compound & system & functional & scissile Sc–Br bond distance [angstrom] & Mayer bond order of the Sc–Br bond broken in the reaction & scissile In–C bond distance [angstrom] & Mayer bond order of the In–C bond broken in the reaction & Sc-C internuclear distance for the bond formed in going from reactants to products [angstrom] & Mayer bond index of the Sc-C bond that the reaction creates \\
\hline
association complex formed by ScBr$_3$ and In(CH$_3$)$_3$ in the gas phase before they exchange ligands to yield Sc(CH$_3$)Br$_2$ and In(CH$_3$)$_2$Br & in the singlet electronic state & ωB97X-D3(BJ) & 2.44 & 1.06 & 2.21 & 0.79 & 2.40 & 0.50 \\